Computed values

| Compound | Symmetry | System | Theory | Remark | Result |
|---|---|---|---|---|---|
| amorphous Ta3N5 | - | reaction Ta-N + HF → Ta-F + H-N of one molecule with one Ta-N bond, at one 1.91 Å bond picked as typical, with the attacked Ta bonded to 5 N, and the leaving N to 3 Ta at angles of 118° and 127° to the bond | PBE0-D3(BJ) on r2SCAN+rVV10 geometries | a learned potential made the glass | computed E_LUMO − E_HOMO at Γ for the starting cell without the molecule 3.08 eV |
| reaction Co(acac)2* → Co(CH3C(O)CHC(CH2)O)(acac)* + H* on Si-terminated CoSi2(111) | - | acac: acetylacetonate | optB88-vdW//rev-vdW-DF2 | this method puts whole depositions too far uphill | reaction energy for separately adsorbed reactants and products -0.38 eV |
| Cl-covered Si(100) at 10.2 Cl atoms/nm², starting from the clean p(2×2) buckled-dimer surface | - | removal of one surface atom as SiCl3(g), 1.18 nm² surface cell | RPBE//r2SCAN+rVV10 | not checked against measurements; a rebuilt layer, which a real surface needn't reach; an upper bound | energy required for removal at the least strongly held site found, any ligands being taken from the surface 1.75 eV |
| chlorine adatom on the (110) surface of molybdenum | - | - | RPBE//rev-vdW-DF2 | the same calculation in rev-vdW-DF2 missed its lab check on binding energies | harmonic Gibbs free energy of adsorption at 10 Pa and 200 °C -2.81 eV; harmonic Gibbs free energy of adsorption at 10 Pa and 300 °C -2.60 eV; harmonic Gibbs free energy of adsorption at 10 Pa and 400 °C -2.39 eV |
| β-Si₃N₄ | - | C_Si-v_N pair, charge -2, spin 1/2, on the N site with 3 Si at a mean 1.74 Å, about C1 symmetry, nucleus: Si with 4 N at 1.72 to 1.73 Å, 2.59 Å from the atom with the most spin | r2SCAN on HSE06 geometries | - | atomic spin population (Voronoi partitioning) 0.021 electrons |
| amorphous InGaZnO4 of low density (5.53 g/cm³) | - | O atom (bonded to 2 In and 1 Ga; 3.10 Å from the defect) at an O vacancy (charge 0; the missing O was bonded to 1 In, 1 Ga and 2 Zn; nearest metals Ga at 1.6 Å, Zn at 1.8 Å, In at 2.2 Å, Zn at 2.6 Å and Ga at 3.5 Å) | HSE06 on r2SCAN geometries | such values missed their lab check; a learned potential made the glass | ¹⁷O C_Q 5.38 MHz |
| monoclinic ZrO₂ | P2₁/c, monoclinic | La_Zr defect, charge 0, spin 1/2, about C1 symmetry, nucleus: Zr with 7 O at 2.04 to 2.26 Å, 3.18 Å from the atom with the most spin | hybrid DFT (HSE06) | a lower, rearranged state exists | ⁹¹Zr quadrupole coupling constant CQ -21.8 MHz; EFG asymmetry (Vxx − Vyy)/Vzz 0.59; atomic spin population (Voronoi partitioning) -0.004 electrons; s-projected spin magnetization within the atom's PAW sphere -0.001 electrons; integrated d spin density inside the atomic PAW sphere -0.003 electrons |
| reaction of [Co(H₂O)₆]²⁺ with H₂PO₄⁻ in water to give [Co(H₂PO₄)(H₂O)₅]⁺ and H₂O | - | ligand, in any protonation state: phosphate | ωB97M-V/SMD//B3LYP-D4 with no outer waters | this method missed its lab check; the method's mean absolute error on like measurements is 8.1 log units | log stability constant (log₁₀ K) at 25 °C 4.9; ΔG° of reaction at 25 °C -28.1 kJ/mol |